First-principles data

gaseous HfCl3(StBu), name: (tert-butanethiolato)trichlorohafnium by ωB97X-D3(BJ) => zero-point energy 3.492 eV
gaseous SiH2BrI, name: bromoiodosilane by ωB97X-D3(BJ) => zero-point energy 0.531 eV, lowest harmonic wavenumber 103 cm-1, highest harmonic wavenumber 2308 cm-1
gaseous Nb(NH2)5⁺, doublet, cation of: pentaamidoniobium by ωB97X-D3(BJ) => zero-point energy 3.441 eV
gaseous In(NCO)⁻, doublet, anion of: (isocyanato)indium by ωB97X-D3(BJ) => zero-point energy 0.324 eV
gaseous InMe(SH)⁺, singlet, cation of: methyl(sulfanyl)indium by ωB97X-D3(BJ) => zero-point energy 1.234 eV, lowest harmonic wavenumber 54 cm-1, highest harmonic wavenumber 3196 cm-1
gaseous PH2(NEtMe)⁺, doublet, cation of: (ethylmethylamino)phosphine by ωB97X-D3(BJ) => zero-point energy 3.529 eV
gaseous GaMe(nBu), name: butyl(methyl)gallium by ωB97X-D3(BJ) => zero-point energy 4.301 eV
gaseous TiMe3, name: trimethyltitanium by ωB97X-D3(BJ) => zero-point energy 2.758 eV
gaseous GeCl3(OtBu)⁺, doublet, cation of: (tert-butoxy)trichlorogermane by ωB97X-D3(BJ) (remark: the ion is at best metastable) => zero-point energy 3.506 eV
gaseous GaH3(py)⁺, doublet, cation of: trihydrido(pyridine)gallium by ωB97X-D3(BJ) => zero-point energy 2.998 eV
gaseous MoO2(OiPr)⁺, singlet, cation of: isopropoxodioxomolybdenum by ωB97X-D3(BJ) => zero-point energy 2.872 eV
gaseous TiMe⁺, triplet, cation of: methyltitanium by ωB97X-D3(BJ) => zero-point energy 0.911 eV, lowest harmonic wavenumber 431 cm-1, highest harmonic wavenumber 3106 cm-1